First-principles data

triclinic ZnCO3·5H2O (P1, no. 1) by r2SCAN+rVV10 => ΔHf -1.18 eV atom⁻¹
Zn3In4Te9 (C2), light: sun, lifetime: 1, gap: HSE06, bands: semilocal by HSE06, with r2SCAN's spin-orbit correction => calculated band-gap energy (Eg) in the PV cell 1.38 eV
MnScTiO5 (P21/m) by r2SCAN+U (remark: the magnetic order is undecided) => maximum local magnetic moment 3.30 μ_B, saturation magnetisation μ_0M_s 0.48 T, min(E_non-FM) − EFM 0.0 meV per magnetic atom
trigonal NiCo3S4 (P-3m1, no. 164) by r2SCAN+rVV10 => maximum local magnetic moment 1.80 μ_B, min(E_non-FM) − EFM -23 meV per magnetic atom
orthorhombic Ti2TaO2N3(041) slab (Cmcm, no. 63) by r2SCAN meta-GGA => surface energy per unit area 1.18 J m-2
monoclinic Cs3SiTe3 (C2/m, no. 12) by diffusion Monte Carlo on cohesion (with LDA's fixed nodes, against r2SCAN) => change in cohesive energy on going from DFT to diffusion QMC 0.10 eV atom⁻¹
monoclinic Au2Sc2SnS4 (Cm, no. 8) by r2SCAN+rVV10 => crystal density 6.55 g cm⁻³, ΔE vs. competing phases 58 meV per atom, cohesive energy (E_coh) 4.82 eV atom⁻¹, N(EF) 0.07 per eV per atom
Sc2IrO5 (C2/c) by r2SCAN meta-GGA => crystal density 6.74 g cm⁻³, ΔE vs. competing phases 127 meV per atom, cohesive energy (E_coh) 6.31 eV atom⁻¹
Mn22IrB6 (Fm-3m) by r2SCAN meta-GGA => cell volume per atom 11.3 Å3/atom
triclinic NaOsSb2 (P-1, no. 2), no spin by r2SCAN meta-GGA => cell volume per atom 23.6 Å3/atom
rhombohedral PbSnS2(11-20) slab (R-3m, no. 166) by r2SCAN+rVV10 (remark: perhaps lowered by a distortion) => surface energy per unit area 0.36 J m-2
orthorhombic TiSbO2 (Pmc21, no. 26) by r2SCAN+U+rVV10 => ΔHf -2.43 eV atom⁻¹
Si3N4 (Pnma) by r2SCAN meta-GGA => crystal density 3.92 g cm⁻³, ΔE vs. competing phases 315 meV per atom, cohesive energy (E_coh) 5.70 eV atom⁻¹; vs experiment: Si3N4 (hexagonal): cohesive energy 5.93 eV per atom (atomization energy from thermochemical data at 298 K); Si3N4 (phase not stated): density 3183 kg/m³ (273 K)
Ta3N3SeS2 (Pmmn), (001) surface, atoms: as cut, against: water by HSE06, as a correction to r2SCAN => IP (HSE06) 6.99 eV, HSE06 electron affinity 5.57 eV
BeO (F-43m) by AFQMC on cohesion (with the RPA's size correction) => atomisation energy per atom calculated with AFQMC 6.15 eV atom⁻¹, relative correlation contribution to the cohesive energy 24 %; vs experiment: BeO (P63mc): cohesive energy 1183.1 kJ/mol (298 K, standard enthalpy of atomisation)
tetragonal La2Y2Te7 (P-4m2, no. 115), no spin by r2SCAN+rVV10 => cell volume per atom 31.9 Å3/atom